Q: What does r2SCAN+rVV10 give for the orthorhombic ZnVO3(010) surface in Cmcm (5.1 Å thick film)?
A: The net magnetic moment is 0.20 μB/atom.

Q: What does r2SCAN+D3(BJ)-ATM give for neutral Sc on the Pd site in rhombohedral Sc2Pd2Sn in R-3m (35-atom supercell, elemental reference states)?
A: The formation energy is 1.77 eV.

Task: estimate the HSE06 result for Mo substituting for Fe in CaFe6Ge6 in P6/mmm (1 in 18) (remark: doubtful: the run may have ended in a false, metastable or unconverged electronic or spin state).
Answer: density of states within about 0.4 eV of the Fermi level 0.239 states/eV per atom, spin polarisation near the Fermi level -1.67 %, net spin moment of the cell 2.232 μB and largest spin moment on one atom 2.857 μB

Task: estimate the r2SCAN+D3(BJ) result for neutral Y on the Sc site in monoclinic YSc4 in C2/m (30 atoms/cell).
Answer: density of states within about 0.4 eV of the Fermi level 1.700 states/eV per atom

Q: What does HSE06 give for hexagonal HfTaNb4N6 in P-6m2?
A: The elastic constant C33 is 703.9 GPa, the elastic constant C44 is 205.2 GPa and the Poisson's ratio (Hill average) is 0.232.

Q: What does optB86b-vdW give for the anticotunnite Mg2Si(001) surface (12.0 Å thick film) (remark: doubtful: it includes the strain energy of another functional's geometry)?
A: The surface energy is 0.92 J/m2.

Task: estimate the HSE06 result for MgTi4InN2 in P-6m2.
Answer: computed band gap 0.00 eV

Q: What does r2SCAN+SOC give for Zr3In2Al in P4/mmm?
A: The density of states within about 0.2 eV of the Fermi level is 0.626 states/eV per atom.

Q: What does LC-ωPBE give for a neutral O vacancy (4-fold site) in CaH12O6Cl2 in P321 (42-atom cell)?
A: The computed widest gap near the Fermi level is 12.30 eV and the computed gap between filled and empty levels is 12.30 eV.

Q: What does r2SCAN+SOC give for neutral Ta on the Nb site (site 1 of 3) in tetragonal ordered Ta0.125Nb0.875 in I4/mmm (supercell size: 32 atoms, chemical potential limit: Ta-rich) (remark: doubtful: it includes the strain energy of another functional's geometry)?
A: The formation energy is -0.01 eV.

Task: estimate the TASK result for a (110) slab of SrZrPt2 (around 10 Å in thickness, indices relative to the ordered structure's axes, outermost Sr exchanged for La).
Answer: work function 2.51 eV

Task: estimate the PBEsol result for Re substituting for Al (site 3 of 3) in orthorhombic Al4CO4 in Cmc2_1 (substituted fraction x = 1/16) (remark: doubtful: two programs disagree under PBEsol).
Answer: largest spin moment on one atom 0.788 μB

Q: What does MACE-MPA-0 (machine-learned potential) give for neutral Sn on the Cu site in tetragonal CuInSn2 in P4/mmm (32-atom supercell, elemental reference states)?
A: The formation energy is 0.64 eV.

Task: estimate the PET-OMAD-S (machine-learned potential) result for GaAlSTeSe in P1.
Answer: shear modulus (Hill average) 19.45 GPa, Young's modulus (Hill average) 47.20 GPa, highest zone-centre vibration of the computed cell 456.5 cm⁻¹, energy of mixing from GaAlSSe2 and GaAlSTe2 in the Cc structure 7.541 meV/atom, Poisson's ratio (Hill average) 0.213 and longitudinal speed of sound in a polycrystal 3.512 km/s

Q: What does HSE06 give for Fe substituting for Sn in Sr2SnO4 in Cmce (1 in 4)?
A: The lattice constant a is 5.686 Å, the lattice constant b is 12.38 Å, the lattice constant c is 5.742 Å, the mean distance from the doped site to its 6 nearest neighbours is 1.944 Å and the change in volume per atom is -2.497 %.

Q: What does r2SCAN give for Y3Se2 in R-3c?
A: The formation energy is -1.53 eV/atom.

Task: estimate the r2SCAN result for the tetragonal MgScHf(100) surface in P4/nmm (7.9 Å thick film).
Answer: surface energy 1.46 J/m2

Task: estimate the r2SCAN result for the tetragonal MgLaGa2Al(100) surface in I-4m2 (6.5 Å thick film).
Answer: mean distance to the nearest neighbour 2.733 Å, distance between the film's outermost nuclei 4.707 Å and shortest distance between two atoms 2.523 Å

Task: estimate the optB86b-vdW result for tetragonal NbCu2 in I4/mmm.
Answer: density of states within about 0.2 eV of the Fermi level 0.730 states/eV per atom and mean Fermi velocity 5.590 10⁵ m/s

Q: What does rSCAN give for Zn substituting for Ga in rhombohedral Ta2GaC in R3m (25% Zn-doped)?
A: The density of states within about 0.4 eV of the Fermi level is 0.294 states/eV per atom.

Q: What does r2SCAN give for monoclinic Sr6Sn2O in P2_1/c?
A: The computed widest gap near the Fermi level is 0.284 eV and the computed gap between filled and empty levels is 0.284 eV.

Q: What does HSE06 give for the (100) surface of RbNaS in P4/nmm (11.6 Å film)?
A: The surface energy is 0.37 J/m2.

Task: estimate the evGW@r2SCAN result for monoclinic ordered Ba1.5Sr0.5HfSe4 in Pm.
Answer: computed band gap 3.52 eV

Q: What does HSE03 give for the (110) surface of TaRh2Al in P4/mmm (6.1 Å film) (remark: doubtful: it includes the strain energy of another functional's geometry)?
A: The surface energy is 2.54 J/m2.